Simulation summary

Crystal  Space group  Case  Method  Remark  Result
HfSc2Pt2Ag3  Amm2, #38  -  r²SCAN  -  bulk modulus B 116 GPa
Hf3Zr2TiN6  P-3m1, #164  substitutional P impurity at the N site (site 3 of 3), on 1 of 24 sublattice sites  MACE-MPA-0 (machine-learned potential)  -  ΔE_sub 2.42 eV
IrSn  P-3m1, #164  -  r2SCAN+D3(BJ)-ATM  -  density of states within about 0.4 eV of the Fermi energy 0.387 states/eV per atom
PdPt2NiGe2  P3m1  (11-20) surface, 4.0 Å film  HISS  -  theoretical band gap Eg 0.00 eV
Co8MnAl3Ga4  Pm-3m, #221  -  HSE  doubtful: it includes the strain energy of another functional's geometry  E_form -0.26 eV per atom
V3C2(010) slab  Cmcm, #63  film thickness 18.6 Å  vdW-DF3-opt1  -  work function Φ 4.81 eV
ZrTi2Pt9  P4/mmm, #123  -  HSE  doubtful: the average over energy may be far from the value at the Fermi level itself, and can even change the other way  density of states within about 0.4 eV of the Fermi energy 0.286 states/eV per atom
NbRh2Al  P4/mmm, #123  -  r²SCAN  -  unit-cell edge length a 2.888 angstrom; lattice constant c 6.925 angstrom
CuSe  Cmcm  I substituting for Se (4-fold site), 1 in 18  MS-PBEl  doubtful: it includes the strain energy of another functional's geometry  ΔE_sub 0.56 eV
Fe5Ga  C2/m, #12  -  HSE  -  density of states within about 0.4 eV of the Fermi energy 0.397 states/eV per atom; spin polarization near the Fermi level -40.73 %; largest atomic spin magnetic moment 3.088 μ_B
GaAl2N2As  P1, #1  -  GGA-PBEsol  -  density of states within about 0.4 eV of the Fermi energy 0.073 states/eV per atom
Co2Ni3Si10  I4/mmm, #139  -  AM05  -  density of states within about 0.4 eV of the Fermi energy 0.178 states/eV per atom